Calculated properties

When the initial uptake of dicarbonyl(cyclopentadienyl)(ethyl)ruthenium with no inhibitor on disordered RuO2 layer on Ru(0001), with 3.8 OH per nm² (a model of ruthenium's native oxide) versus amorphous SiO2 with 4.1 OH per nm² (precursor at 10 Pa) is calculated with transition-state theory on r2SCAN+rVV10 (no better than guessing on published processes) (remark: this method missed its lab check on sticking probabilities; first steps on ideal surfaces, not a film's selectivity; one patch of a glass that a learned potential made; the limits are for a further step that takes 1 s or no time; the slab has a lower form; this approach missed its lab check on selectivity; uptake on SiO2 is rough), the lower limit of log10 of the uptake rate on oxidised Ru over that on SiO2 (250 °C) is 2.7, the lower limit of log10 of the uptake rate on oxidised Ru over that on SiO2 (350 °C) is 0.1, the upper limit of log10 of the uptake rate on oxidised Ru over that on SiO2 (250 °C) is 4.7 and the upper limit of log10 of the uptake rate on oxidised Ru over that on SiO2 (350 °C) is 4.0.